CuFeCl3Br in P1, Ni substituting for Fe, 1 in 4 by TPSSh -> computed maximum bandgap in the neighbourhood of the Fermi energy 1.034 eV, computed ε(lowest unoccupied) − ε(highest occupied) 1.034 eV, net spin magnetisation per cell 2 μB, largest local magnetic moment (spin contribution) 3.813 μB
Zn3Al in I4/mmm, neutral Zn vacancy (site 1 of 2), 32-atom cell by BEEF-vdW -> density of electronic states g(E) within roughly 0.4 eV on either side of the Fermi level 0.320 states/eV per atom
monoclinic Hg3Zn5Te8 in Cm by DFT-HSE06 -> computed maximum bandgap in the neighbourhood of the Fermi energy 1.101 eV, computed ε(lowest unoccupied) − ε(highest occupied) 1.101 eV
Cs2NbSeCl5 in I4mm, (100) surface, 7.3 Å film by DFT-PBEsol -> surface formation energy 0.09 J/m2
tetragonal Ba2Zn3Ga4Sn in P-4m2, neutral Ba interstitial (Ba(i)), 30-atom cell, from the pure elements by DFT-PBEsol -> defect formation energy 2.44 eV
monoclinic Mn2Cr3WB8 in C2 by PBEsol+DMFT -> computed energy band gap 0.00 eV
trigonal TaNbW2Co8 in P3m1, neutral Co vacancy defect (VCo) (site 1 of 4), 36-atom cell, from the pure elements by DFT-PBEsol (remark: doubtful: the cells may be in different spin or electronic states, so their differences needn't come from the stated change) -> defect formation energy 2.28 eV
trigonal TiAl in P3m1, Ta-on-Ti substitution (TaTi) (site 1 of 5), 1 in 20 by DFT-HSE06 -> substitution energy 0.32 eV